DFT results

| crystal | space group | case | functional | theoretical gap between filled and empty levels [eV] | net spin moment of the cell [μB] | largest spin moment on one atom [μB] |
|---|---|---|---|---|---|---|
| SrVP2O8 | C2/m | neutral O vacancy (site 3 of 3), 48-atom cell | HSE06 | 2.528 | 4 | 0.852 |